When an As–Al defect pair (As(Si)–Al(Si)) in α-quartz silicon(IV) oxide (P3221) (charge state 0) is calculated with r²SCAN, the net atomic charge from Bader analysis for one O atom 2.9 Å from the center of the defect is -1.35 e, the net atomic charge from Bader analysis for one O atom 3.2 Å from the center of the defect is -1.61 e, the net atomic charge from Bader analysis for one Si atom 3.4 Å from the center of the defect is 3.22 e, the net atomic charge from Bader analysis for one Si atom 3.5 Å from the center of the defect is 3.23 e, the net atomic charge from Bader analysis for one Si atom 3.8 Å from the center of the defect is 3.22 e and the net atomic charge from Bader analysis for one Si atom 3.9 Å from the center of the defect is 3.23 e.
We ran r²SCAN on interstitial H next to interstitial O in alpha-Al2O3 (R-3c) (charge -1) and found that its net atomic charge from Bader analysis for one O atom 2.5 Å from the center of the defect is -1.61 e, its net atomic charge from Bader analysis for one Al atom 2.6 Å from the center of the defect is 2.50 e, its net atomic charge from Bader analysis for one O atom 2.9 Å from the center of the defect is -1.66 e, its net atomic charge from Bader analysis for one Al atom 2.9 Å from the center of the defect is 2.51 e, its net atomic charge from Bader analysis for one O atom 3.0 Å from the center of the defect is -1.67 e and its net atomic charge from Bader analysis for one O atom 3.1 Å from the center of the defect is -1.66 e.